At the r2SCAN+U+rVV10 level, monoclinic cesium potassium manganese chloride (CsKMn2Cl6) [C2/c] shows a CBM effective mass of 0.62 m_e.
At the r2SCAN+U level, monoclinic BaLa3Cr3TiO12 [P2/c] shows a calculated VBM–CBM gap of 2.29 eV.
At the r²SCAN level, SmFeC2 [Amm2] shows a mean Sm Bader volume of 16.9 Å3, a mean Fe Bader volume of 12.7 Å3 and a mean C Bader volume of 11.4 Å3.
According to r2SCAN+U, orthorhombic cesium lead molybdenum fluoride (CsPbMoF6) [Imma] has an effective electron mass in the a direction of 0.62 m_e, an electron effective mass along the c axis of 1.1 m_e and an effective mass of electrons along the crystallographic b axis of 1.4 m_e.
At the r²SCAN level, tetragonal copper indium tin sulfide (Cu2InSnS4) [I-42m] shows a wavelength of the reflectance dip of 600 nm and a R at the reflectance dip of 17 %.
At the r²SCAN level, tetragonal yttrium cobalt nickel carbide (Y2CoNiC) [P4/mmm] shows a bulk modulus K of 113 GPa.
At the r²SCAN level, monoclinic intermetallic Ba2Au2Al [C2/m] shows a Re ε_r at 633 nm wavelength of -5.1 and an absorptive part ε_2 of the complex permittivity for 633 nm light of 13.
According to r²SCAN, orthorhombic potassium nickel phosphide (K2NiP2) [Cmcm] has a mean atoms-in-molecules (AIM) charge on K of 0.77 e, a mean atoms-in-molecules (AIM) charge on Ni of 0.05 e and a mean atoms-in-molecules (AIM) charge on P of -0.80 e.
At the r²SCAN level, tetragonal intermetallic Au3InSn2 [I4/mmm] shows a mean atoms-in-molecules (AIM) charge on Au of -0.78 e, a mean atoms-in-molecules (AIM) charge on In of 0.77 e and a mean atoms-in-molecules (AIM) charge on Sn of 0.78 e.
According to r²SCAN, ZrP2S6 [P42/m] has a zz component of the Zr electric-field-gradient tensor in its principal axis system of 7.23 ×10²¹ V/m², a η_Q(Zr) of 0.00, an abs(C_Q) for Zr of 30.8 MHz, a Zr NQR frequency ν_NQR (highest line) of 9.23 MHz, a zz component of the P electric-field-gradient tensor in its principal axis system of 1.22 ×10²¹ V/m² and a η_Q(P) of 0.20.
According to r²SCAN, monoclinic La6C2NS3 [C2/m] has a mean La Bader volume of 21.6 Å3, a mean C Bader volume of 21.5 Å3, a mean N Bader volume of 18.7 Å3 and a mean S Bader volume of 28.2 Å3.
At the r2SCAN+U+rVV10 level, rhombohedral calcium manganese chloride (Ca3MnCl8) [R-3m] shows an effective mass of conduction electrons within the a–b plane of 0.84 m_e and an electron effective mass along the c axis of 2.1 m_e.
At the r2SCAN+U level, NaMn6(P3O10)(P2O7)2 [P21/m] shows a spacing between the uppermost valence band and the next one of like spin of 0.00 eV.
At the r2SCAN shifted to the HSE06 gap+SOC level, rhombohedral lead actinium bromide (PbAc2Br2) [R-3m] shows a static refractive index n(0) of 3.26, an electronic dielectric constant of 10.6, a refractive index at 589 nm of 2.61, an optical birefringence (λ → ∞) of 0.714, an optical birefringence at 589 nm of 1.027 and a direct optical absorption onset E_onset at 1 μm⁻¹ of 0.79 eV.
According to r²SCAN, glaserite-type K3TmV2O8 (remark: 4f levels left out) has a band gap pressure coefficient of 8.5 meV/GPa, a calculated change in band gap per unit volumetric strain of -0.43 eV, a calculated volume deformation potential of the minimum direct band gap of -0.42 eV and a bulk modulus of 50.7 GPa.
According to r²SCAN, CaY3Cu4 [R-3m] has a DOS at the Fermi level of 0.58 per eV per atom.
At the r²SCAN level, tetragonal titanium iron germanide (TiFe6Ge) [P4/mmm] shows a titanium 3d occupation number per atom of 3.0, an occupied Ti 3d band centre relative to E_F of -2.32 eV, an iron 3d occupation number per atom of 6.8, an occupied Fe 3d band centre relative to E_F of -2.61 eV, a germanium 4s occupation number per atom of 1.5 and an occupied Ge 4s band centre relative to E_F of -10.02 eV.
According to r²SCAN, triclinic Cs3La(N3)6 [P-1] has a C24 of 0.4 GPa, a C25 of 1.2 GPa, a C26 of 0.3 GPa, a C34 of -0.2 GPa, a C35 of -1.2 GPa and a C36 of 1.2 GPa.
According to r2SCAN+rVV10, monoclinic C11H11F3O4 [C2] has a CBM effective mass of 3.70 m_e.
According to r2SCAN+rVV10, triclinic C16H8F4I2N4 [P-1] has a mean C Bader volume of 9.8 Å3, a mean H Bader volume of 6.4 Å3, a mean N Bader volume of 14.3 Å3, a mean I Bader volume of 41.2 Å3 and a mean F Bader volume of 14.7 Å3.
According to r2SCAN+rVV10 shifted to the HSE06 gap, C28H26N4NiO10 [P-1] has a direct optical absorption onset E_onset at 1 μm⁻¹ of 3.61 eV, a calculated absorption edge offset above E_g of 0.01 eV, a direct optical absorption onset E_onset at 10 μm⁻¹ of 5.03 eV, a coefficient of direct absorption for 589 nm light of 0.00 per μm and a photovoltaic efficiency limit of a 0.5 μm film from direct optical transitions of 0.5 %.
At the r²SCAN level, rhombohedral lithium plutonium vanadium sulfide (Li3Pu3VS8) [R-3m] shows a magnitude of the Pu spin magnetic moment with spin-orbit coupling of 4.32 μB, a magnitude of the V spin magnetic moment with spin-orbit coupling of 1.80 μB and a net spin moment with SOC of 15.56 μB per formula unit.
At the r2SCAN+rVV10 level, monoclinic Y4Te2SeS [P2/m] shows a DOS at E_F with SOC of 0.31 per eV per atom.
At the r2SCAN+rVV10 level, BaGeS3 [C2/m] shows an energy spacing of the two uppermost valence bands of 0.12 eV.